According to r²SCAN + transition-state theory with r²SCAN vibrations, V_W in cubic tungsten (Im-3m) (remark: this method missed its lab check on diffusion in compounds, but not in pure metals) has a lg D of the migrating defect, D in cm² s⁻¹, 300 °C of -18.1.

According to RPBE + transition-state theory with r²SCAN vibrations, the Si vacancy on Si-terminated MnP-type PdSi(011) (ideal cut, lowest-energy termination) (remark: the same calculation in r2SCAN missed its lab check on pure metals' adatoms; this ideal face wouldn't be stable in equilibrium) has a log10 D of the defect itself, not weighted by its concentration, in cm²/s at 300 °C across [100] of -11.1, a decimal logarithm of the thickness-weighted surface mass diffusivity δD in cm³/s at 100 °C, across [100], in the stoichiometric crystal of -27.8, a decimal logarithm of the thickness-weighted surface mass diffusivity δD in cm³/s at 300 °C, across [100], in the stoichiometric crystal of -21.7 and a decimal logarithm of the thickness-weighted surface mass diffusivity δD in cm³/s at 400 °C, across [100], in the stoichiometric crystal of -20.0.

According to RPBE + transition-state theory with r²SCAN vibrations, Al on Mo's site paired with one Mo vacancy in Al5Mo (R-3c) (remark: the same calculation in r2SCAN missed its lab check on diffusion in compounds) has a base-10 logarithm of the c-axis defect diffusivity in cm²/s at 300 °C of -36.2.

According to RPBE + transition-state theory with r²SCAN vibrations, Al_Ti–V_Ti defect complex in tetragonal titanium trialuminide (I4/mmm) (Strukturbericht D0_22) (remark: the same calculation in r2SCAN missed its lab check on diffusion in compounds) has a base-10 logarithm of the c-axis defect diffusivity in cm²/s at 300 °C of -34.7.

According to r²SCAN + transition-state theory with r²SCAN vibrations, Si_Ti–V_Ti defect complex in orthorhombic titanium monosilicide (Pnma) (remark: this method missed its lab check on diffusion in compounds; its lowest form is 2 × Ti vacancy plus Si interstitial; a lower path may exist; uses lower magnetic states in which it wasn't relaxed) has a log10 of the defect diffusion coefficient along the a axis in cm²/s at 300 °C of -30.1.

According to PBEsol + transition-state theory with r²SCAN vibrations, interstitial Al in ZrAl (Cmcm) (remark: the same calculation in r2SCAN missed its lab check on diffusion in compounds) has a log10(D_defect,b / cm² s⁻¹) at 300 °C of -13.6.

According to RPBE + transition-state theory with r²SCAN vibrations, Al_Cu–V_Cu defect complex in trigonal Cu2Al3 (P-3m1) (remark: the same calculation in r2SCAN missed its lab check on diffusion in compounds; a lower path may exist) has a base-10 logarithm of the c-axis defect diffusivity in cm²/s at 300 °C of -12.3.

According to PBEsol + transition-state theory with r²SCAN vibrations, W_i in hexagonal Al5W (P6_322) (remark: the same calculation in r2SCAN missed its lab check on diffusion in compounds; its lowest form is W on Al's site plus Al interstitial; a lower path may exist; may depend on the cell's size) has a log10 of the basal-plane defect diffusion coefficient in cm²/s at 300 °C of -11.7.

According to PBEsol + transition-state theory with r²SCAN vibrations, the Li adatom on Li-terminated L12 Al3Li(100) (lowest-energy displacement pattern found for the top atoms in the termination's own unit cell) (remark: the same calculation in r2SCAN missed its lab check on pure metals' adatoms; this form of the face wouldn't be stable in equilibrium) has a log10 D of the defect itself, not weighted by its concentration, in cm²/s at 300 °C of -3.7, a log₁₀ δD (surface mass transport, cm³/s, 100 °C, stoichiometric) of -14.7, a log₁₀ δD (surface mass transport, cm³/s, 300 °C, stoichiometric) of -13.1 and a log₁₀ δD (surface mass transport, cm³/s, 400 °C, stoichiometric) of -12.6.

According to RPBE + transition-state theory with r²SCAN vibrations, V_Ni in cubic nickel monoaluminide (Pm-3m) (remark: the same calculation in r2SCAN missed its lab check on diffusion in compounds) has a lg D of the migrating defect, D in cm² s⁻¹, 300 °C of -21.3.

At the r²SCAN + transition-state theory with r²SCAN vibrations level, a surface Rh vacancy on Rh/Si-terminated RhSi(010) (MnP structure) (unreconstructed surface) (remark: this method missed its lab check on pure metals' adatoms; a lower path may exist) shows a log10 D of the defect itself, not weighted by its concentration, in cm²/s at 300 °C across [100] of -24.6, a decimal logarithm of the thickness-weighted surface mass diffusivity δD in cm³/s at 100 °C, across [100], in the stoichiometric crystal of -55.3, a decimal logarithm of the thickness-weighted surface mass diffusivity δD in cm³/s at 300 °C, across [100], in the stoichiometric crystal of -38.6 and a decimal logarithm of the thickness-weighted surface mass diffusivity δD in cm³/s at 400 °C, across [100], in the stoichiometric crystal of -34.0.

According to r²SCAN + transition-state theory with r²SCAN vibrations, Cu_Al–V_Al defect complex in tetragonal copper dialuminide (I4/mcm) (remark: this method missed its lab check on diffusion in compounds; a lower path may exist) has a log10 of the basal-plane defect diffusion coefficient in cm²/s at 300 °C of -8.8.

According to RPBE + transition-state theory with r²SCAN vibrations, Si on Rh's site paired with one Rh vacancy in Rh2Si (Pnma) (remark: the same calculation in r2SCAN missed its lab check on diffusion in compounds) has a base-10 logarithm of the c-axis defect diffusivity in cm²/s at 300 °C of -10.8.

At the r²SCAN + transition-state theory with r²SCAN vibrations level, V_Pd in trigonal Pd2Al3 (P-3m1) (remark: this method missed its lab check on diffusion in compounds) shows a log10 of the basal-plane defect diffusion coefficient in cm²/s at 300 °C of -20.2.

According to PBEsol + transition-state theory with r²SCAN vibrations, the Ta vacancy on Al/Ta-terminated D022 Al3Ta(112) (unreconstructed surface) (remark: the same calculation in r2SCAN missed its lab check on pure metals' adatoms) has a log10 of the surface-defect hopping diffusivity in cm²/s at 300 °C, parallel to [11-1] of -50.4.

At the r²SCAN + transition-state theory with r²SCAN vibrations level, the vacancy left by removing one Lu atom from the Lu-terminated (010) surface of CrB-type LuSi (without reconstruction, thermodynamically most stable termination) (remark: this method missed its lab check on pure metals' adatoms; uses lower magnetic states in which it wasn't relaxed; this ideal face wouldn't be stable in equilibrium) shows a log10 of the surface-defect hopping diffusivity in cm²/s at 300 °C, parallel to [001] of -26.3, a log10 [δ_sD_s (cm³/s)] along [001], 100 °C, stoichiometric compound of -53.3, a log10 [δ_sD_s (cm³/s)] along [001], 300 °C, stoichiometric compound of -37.9 and a log10 [δ_sD_s (cm³/s)] along [001], 400 °C, stoichiometric compound of -33.7.

According to RPBE + transition-state theory with r²SCAN vibrations, interstitial Hf in Hf2Si (I4/mcm) (remark: the same calculation in r2SCAN missed its lab check on diffusion in compounds; a lower path may exist) has a log10 of the basal-plane defect diffusion coefficient in cm²/s at 300 °C of -5.5.

At the r²SCAN + transition-state theory with r²SCAN vibrations level, Sc-Si divacancy in ScSi (Cmcm) (remark: this method missed its lab check on diffusion in compounds; uses lower magnetic states in which it wasn't relaxed) shows a base-10 logarithm of the c-axis defect diffusivity in cm²/s at 300 °C of -13.8.

At the r²SCAN + transition-state theory with r²SCAN vibrations level, V_Si in orthorhombic zirconium monosilicide (Cmcm) (remark: this method missed its lab check on diffusion in compounds) shows a log10 of the defect diffusion coefficient along the a axis in cm²/s at 300 °C of -34.7.

According to r²SCAN + transition-state theory with r²SCAN vibrations, Al vacancy in Al3Ir (P63/mmc) (remark: this method missed its lab check on diffusion in compounds; the barrier is too low for transition-state theory; the crystal distorts easily, so it may depend on the cell) has a log10 of the basal-plane defect diffusion coefficient in cm²/s at 300 °C of -4.0.

According to RPBE + transition-state theory with r²SCAN vibrations, V_Al at the fcc Al(311) surface (unreconstructed surface) (remark: the same calculation in r2SCAN missed its lab check on pure metals' adatoms) has a log10 D of the defect itself, not weighted by its concentration, in cm²/s at 300 °C across [0-11] of -6.8, a decimal logarithm of the surface diffusion product δD_s in cm³/s at 100 °C, across [0-11] of -20.9, a decimal logarithm of the surface diffusion product δD_s in cm³/s at 300 °C, across [0-11] of -16.4 and a decimal logarithm of the surface diffusion product δD_s in cm³/s at 400 °C, across [0-11] of -15.2.

At the PBEsol + transition-state theory with r²SCAN vibrations level, Si vacancy in W5Si3 (I4/mcm) (remark: the same calculation in r2SCAN missed its lab check on diffusion in compounds; a lower path may exist) shows a log10 of the basal-plane defect diffusion coefficient in cm²/s at 300 °C of -49.6.

According to PBEsol + transition-state theory with r²SCAN vibrations, a single palladium adatom on the palladium/silicon-terminated (10-10) face of Fe2P-structured Pd2Si (without reconstruction, thermodynamically most stable termination) (remark: the same calculation in r2SCAN missed its lab check on pure metals' adatoms; the vibrations may not be converged with the k-points; the crystal distorts easily, so it may depend on the cell; may be far off, as the crystal is nearly unstable) has a log10 of the surface-defect hopping diffusivity in cm²/s at 300 °C, parallel to [001] of -10.1, a log10 [δ_sD_s (cm³/s)] along [001], 100 °C, stoichiometric compound of -25.7, a log10 [δ_sD_s (cm³/s)] along [001], 300 °C, stoichiometric compound of -20.8 and a log10 [δ_sD_s (cm³/s)] along [001], 400 °C, stoichiometric compound of -19.5.

According to r²SCAN + transition-state theory with r²SCAN vibrations, v_Si in hexagonal vanadium disilicide (P6_222) (remark: this method missed its lab check on diffusion in compounds) has a log10 of the basal-plane defect diffusion coefficient in cm²/s at 300 °C of -7.9.